Calculations on BaAu₂GeS₂Se₂ [P2₁2₁2, No. 18] with rSCAN yield a calculated electronic band gap of 1.17 eV.

With HSE06 hybrid DFT, we obtain for Ni3N [P6322] (+1% uniaxial strain along [1-100]) a calculated electronic band gap of 0.00 eV.

With DFT (PBEsol), we obtain for Sr₂CPNIBr [Pm, No. 6] a calculated electronic band gap of 2.73 eV.

With HSE06+D3(BJ), we obtain for HfZrI₄Cl₂ [C2, No. 5] (under biaxial strain of +2% in the (001) plane) a calculated electronic band gap of 0.59 eV.

With HSE06 hybrid DFT, we obtain for K₂TeCl₄I₂ [I4/mmm, No. 139] a calculated electronic band gap of 2.24 eV.

With rVV10, we obtain for C8H18N4O6 [P21/c] a calculated electronic band gap of 3.43 eV.

With DFT (PBEsol), we obtain for Sr₄In₃Al [Pmm2, No. 25] (under +2.4% shear between [100] and [001]) a calculated electronic band gap of 0.00 eV.

With LC-ωPBE, we obtain for Ga₄TeS₃ [Pm, No. 6] a calculated electronic band gap of 6.65 eV.

Calculations on TiSe [P-6m2] with HSE06 hybrid DFT yield a calculated electronic band gap of 0.00 eV.

With PBEsol+DMFT, we obtain for CuAg3V4O12 [Immm] (-3% biaxial strain in the (001) plane) a calculated electronic band gap of 0.00 eV.

With OFR2, we obtain for TaWMoN₃ [R3, No. 146] (ε_[0001] = +1.5%, uniaxial) a calculated electronic band gap of 0.00 eV.

Calculations on Ba₃NiO₄ [R3̄c, No. 167] (ε_[0001] = -1%, uniaxial) with r2SCAN meta-GGA yield a calculated electronic band gap of 1.08 eV.

Calculations on silver aluminum sulfide [Fdd2, No. 43] with HSE06 hybrid DFT yield a calculated electronic band gap of 3.14 eV. In experiments on AgAlS2 (chalcopyrite, I-42d), the band gap is 3.13 eV.

With HSE06@PBE, we obtain for Y₃Lu₃Ta₂O₁₄ [C2, No. 5] (under +1.2% shear between [010] and [001]) a calculated electronic band gap of 5.53 eV.

With HSE06 hybrid DFT, we obtain for Sr3Ru2O7 [I4/mmm] (+2% biaxial strain in the (110) plane) a calculated electronic band gap of 0.00 eV.

With HSE06 hybrid DFT, we obtain for germanium diselenide [I4̄2d, No. 122] (at 6 GPa) a calculated electronic band gap of 1.64 eV. Measurements on GeSe2 (amorphous) at ambient pressure find an optical gap of 2.2 eV (optical absorption).

With DFT (PBEsol), we obtain for TiCo₆Al₆ [Immm, No. 71] (+2% equibiaxial strain in (001), other strain components zero) a calculated electronic band gap of 0.00 eV.

With GW (G0W0 from r²SCAN), we obtain for SrWO4 [I41/amd] (on the lattice of BaWO4) a calculated electronic band gap of 7.05 eV.

With rev-vdW-DF2, we obtain for H5NCl2 [Imm2] a calculated electronic band gap of 5.21 eV.

Calculations on Al₄GaN₄As [I4̄m2, No. 119] (ε_[001] = +1.5%, uniaxial) with HSE06 hybrid DFT yield a calculated electronic band gap of 0.00 eV.

Calculations on C₃H₅AuClN [P2₁/m, No. 11] with DSH yield a calculated electronic band gap of 6.72 eV.

Calculations on RbSnTe₂ [I4/mcm, No. 140] with MS1 yield a calculated electronic band gap of 0.00 eV.

Calculations on LuBiO₄ [P2₁/c, No. 14] (ε_[001] = +1%, uniaxial) with r2SCAN meta-GGA yield a calculated electronic band gap of 1.15 eV.

Calculations on Hf₂TiCrN₄ [Pmm2, No. 25] (under biaxial strain of -1.6% in the (100) plane) with r2SCAN meta-GGA yield a calculated electronic band gap of 0.00 eV.

Calculations on Na₂La₂BiCl₅ [I4/mmm, No. 139] with PBE0 yield a calculated electronic band gap of 1.11 eV.

With r²SCAN-L, we obtain for NaLaIn₂I₆ [R3, No. 146] (ε_[0001] = -1.5%, uniaxial) a calculated electronic band gap of 2.56 eV.

Calculations on NiRu₆Al [P4/mmm, No. 123] with WC yield a calculated electronic band gap of 0.00 eV.

Calculations on Ir₃AgCu₂ [P3m1, No. 156] (under biaxial strain of -0.5% in the (101̄0) plane) with DFT (PBEsol) yield a calculated electronic band gap of 0.00 eV.

Calculations on Ga3Al2P4As [R3m] (on the lattice of In3Al2P4As) with DFT (PBEsol) yield a calculated electronic band gap of 0.52 eV.

With DFT (PBEsol), we obtain for CrNi₆Sn [P4/mmm, No. 123] (ε_[001] = +1%, uniaxial) a calculated electronic band gap of 0.00 eV.

Calculations on tungsten dioxydibromide [P4/mmm, No. 123] with HSE06 hybrid DFT yield a calculated electronic band gap of 0.84 eV.

Calculations on NiCuAl [Imma, No. 74] (at 4.5 GPa) with HISS yield a calculated electronic band gap of 0.00 eV.